Calculated properties

With r²SCAN+rVV10, we obtain for the reaction La-O + NH3 → La-NH2 + H-O of one molecule with one La-O bond in amorphous phase of LaAlO3 (at one 2.37 Å bond picked for a low product, with the attacked La bonded to 6 O, and the leaving O to 4 La at angles of 96°, 115° and 138° to the bond, with the molecule beside it, before it reacts) (remark: a learned potential made the glass; other bonds change too) a Bader atomic charge Q of the attacked lanthanum centre of 2.11 e, a QTAIM charge of the leaving O atom of -1.38 e, a Bader charge on the N atom of the molecule of -1.47 e and a transferred-H Bader charge of 0.44 e.

With r²SCAN+rVV10, we obtain for the reaction La-O + HF → La-F + H-O of one molecule with one La-O bond in amorphous phase of La2Si2O7 (at one 2.38 Å bond picked for a low transition state, with the attacked La bonded to 6 O, and the leaving O to 1 Si and 2 La at angles of 105° and 138° to the bond, in the product) (remark: a learned potential made the glass; other bonds change too; the molecule falls apart with no barrier; the attacked bond doesn't fully break) a Bader atomic charge Q of the attacked lanthanum centre of 2.24 e, a QTAIM charge of the leaving O atom of -1.50 e, a Bader charge on the F atom of the molecule of -0.83 e and a transferred-H Bader charge of 0.64 e.

Calculations on the reaction La-O + HF → La-F + H-O of one molecule with one La-O bond in amorphous phase of La2O3 (at one 2.48 Å bond picked as typical, with the attacked La bonded to 7 O, and the leaving O to 4 La at angles of 93°, 98° and 103° to the bond, in the product) with r²SCAN+rVV10 (remark: a learned potential made the glass; other bonds change too; the molecule falls apart with no barrier; the attacked bond doesn't fully break) yield a Bader atomic charge Q of the attacked lanthanum centre of 2.10 e, a QTAIM charge of the leaving O atom of -1.37 e, a Bader charge on the F atom of the molecule of -0.83 e and a transferred-H Bader charge of 0.63 e.